Computed values

crystal, symmetry, case, method, remark, result
Mn2Al, Fmmm, -, r2SCAN, "doubtful: a missing or small moment may come from starting with too little spin, or none", density of states within about 0.4 eV of the Fermi level 0.789 states/eV per atom
Y2Fe4SiGe3, Amm2, -, r2SCAN, doubtful: it relaxed to a cell whose proportions differ from the given one's by over 8%, density of states within about 0.4 eV of the Fermi level 0.411 states/eV per atom; spin polarisation near the Fermi level -19.49 %; shear modulus (Hill average) 63.28 GPa; Young's modulus (Hill average) 161.1 GPa; highest zone-centre vibration of the computed cell 386.4 cm⁻¹; largest spin moment on one atom 2.745 μB
Pd3Al, R-3m, -, HSE06, -, density of states within about 0.4 eV of the Fermi level 0.547 states/eV per atom; highest zone-centre vibration of the computed cell 243.8 cm⁻¹
MoCo6Ga, P4/mmm, -, PBEsol+SOC, -, density of states within about 0.4 eV of the Fermi level 1.312 states/eV per atom
Y6Co4NiPd, I4/mmm, -, optB88-vdW, -, density of states within about 0.4 eV of the Fermi level 0.625 states/eV per atom; spin polarisation near the Fermi level -3.02 %; largest spin moment on one atom 0.851 μB
BaZn3Ga, I4mm, -, HSE06, -, density of states within about 0.4 eV of the Fermi level 0.472 states/eV per atom
Ta2Nb2NiPd, P4mm, -, r2SCAN, -, density of states within about 0.4 eV of the Fermi level 0.774 states/eV per atom; energy of mixing from TaNbPd and TaNbNi in the P4/nmm structure 6.077 meV/atom
Nb2Ni4Al3Ge3, I4/mmm, at 5 GPa, HISS, -, density of states within about 0.4 eV of the Fermi level 0.185 states/eV per atom
ruthenium, -, -, OFR2, -, density of states within about 0.4 eV of the Fermi level 0.817 states/eV per atom
Cu2CdGeSe2Te2, Fmm2, -, optPBE-vdW, -, density of states within about 0.4 eV of the Fermi level 0.201 states/eV per atom
Pd9AlIn2, Immm, +1.6% biaxial strain in the (001) plane, HSE06, -, "density of states within about 0.4 eV of the Fermi level 0.286 states/eV per atom; energy relative to the unstrained cell 3.948 meV/atom; mean in-plane stress, positive in tension 2.250 GPa"
Nb2Ir3Pt3, Fmmm, -, PBEsol, -, density of states within about 0.4 eV of the Fermi level 0.594 states/eV per atom; shear modulus (Hill average) 161.2 GPa; Young's modulus (Hill average) 412.9 GPa; highest zone-centre vibration of the computed cell 196.9 cm⁻¹; energy of mixing from NbIr3 and NbPt3 in the Pm-3m structure -4.989 meV/atom; Poisson's ratio (Hill average) 0.280
Ta3AlB8, P6/mmm, -, MS-B86bl, -, density of states within about 0.4 eV of the Fermi level 0.235 states/eV per atom
Ti2Mo2Se5Te3, P3m1, +3% biaxial strain in the (0001) plane, rVV10, -, "density of states within about 0.4 eV of the Fermi level 0.426 states/eV per atom; energy relative to the unstrained cell 16.58 meV/atom; mean in-plane stress, positive in tension 3.728 GPa"
Y2Sc2SeS3, Pm, -, SCAN, -, density of states within about 0.4 eV of the Fermi level 0.399 states/eV per atom
TiNbRu4Rh2Al4, C2/m, -, r²SCAN+D3(BJ)-ATM, -, density of states within about 0.4 eV of the Fermi level 0.268 states/eV per atom
SrRu2Ge2, I4/mmm, -, HSE06, -, density of states within about 0.4 eV of the Fermi level 0.218 states/eV per atom
CaAg5, F-43m, -, r2SCAN, -, density of states within about 0.4 eV of the Fermi level 0.389 states/eV per atom; highest zone-centre vibration of the computed cell 237.7 cm⁻¹
Al3N2P, P3m1, +3% shear strain between [0001] and [11-20], PBEsol, -, density of states within about 0.4 eV of the Fermi level 0.069 states/eV per atom; energy relative to the unstrained cell 2.132 meV/atom; shear stress 1.718 GPa
CaYIrRh3, R3m, -, r2SCAN, -, density of states within about 0.4 eV of the Fermi level 0.768 states/eV per atom; highest zone-centre vibration of the computed cell 254.8 cm⁻¹; energy of mixing from CaYIr4 and CaYRh4 in the F-43m structure -5.035 meV/atom
HfZr4MoN6, P3m1, -, PBEsol, -, density of states within about 0.4 eV of the Fermi level 0.399 states/eV per atom
Mg3Y6Cu2Ni, Cmmm, "+1% biaxial strain in the (010) plane, other dimensions held", PBEsol, -, "density of states within about 0.4 eV of the Fermi level 0.849 states/eV per atom; energy relative to the unstrained cell 1.602 meV/atom; mean in-plane stress, positive in tension 1.125 GPa"
MnFeCo2Ni6, Pm, -, PBEsol, -, density of states within about 0.4 eV of the Fermi level 1.327 states/eV per atom; spin polarisation near the Fermi level -30.98 %; highest zone-centre vibration of the computed cell 306.7 cm⁻¹; largest spin moment on one atom 2.073 μB; energy of mixing from FeCoNi3 and MnCoNi3 in the R3m structure 10.84 meV/atom
Mn8B3C, P422, -, LAK, -, density of states within about 0.4 eV of the Fermi level 1.013 states/eV per atom
Ti2AlAg, P4/mmm, -, SG4, -, density of states within about 0.4 eV of the Fermi level 1.133 states/eV per atom; highest zone-centre vibration of the computed cell 322.3 cm⁻¹; energy of mixing from TiAl and TiAg in the P4/mmm structure -7.438 meV/atom
Sc6CuAuIn4, I4/mmm, "+3% biaxial strain in the (001) plane, other dimensions held", r2SCAN, -, "density of states within about 0.4 eV of the Fermi level 0.733 states/eV per atom; energy relative to the unstrained cell 18.17 meV/atom; mean in-plane stress, positive in tension 4.412 GPa"
Nb4Se7S, P3m1, -, r²SCAN+rVV10, -, density of states within about 0.4 eV of the Fermi level 0.536 states/eV per atom; energy of mixing from NbSe2 and NbS2 in the P-3m1 structure 0.430 meV/atom
Au2InGaO4, P-6m2, -, MS0, -, density of states within about 0.4 eV of the Fermi level 0.163 states/eV per atom
Fe3GaSi2, P6/mmm, +0.8% biaxial strain in the (0001) plane, TM, -, density of states within about 0.4 eV of the Fermi level 0.457 states/eV per atom; largest spin moment on one atom 1.640 μB
Sn4Se5Te3, P3m1, -, BEEF-vdW, doubtful, density of states within about 0.4 eV of the Fermi level 0.600 states/eV per atom
HfTaGe, P4/nmm, -, r²SCAN+SOC, -, density of states within about 0.4 eV of the Fermi level 0.371 states/eV per atom
MgCu4P2, P4_2/mnm, "-2.4% biaxial strain in the (001) plane, other dimensions held", HSE06, -, "density of states within about 0.4 eV of the Fermi level 0.081 states/eV per atom; energy relative to the unstrained cell 12.25 meV/atom; mean in-plane stress, positive in tension -6.293 GPa"